DFT results

With r2SCAN, we obtain for the (133) La2Cu4Zn5 surface [Fmmm] an E_surf of 1.20 J m-2.
With r2SCAN+D4, we obtain for the (041) surface of ZrBi [Cmcm] an E_surf of 0.99 J m-2.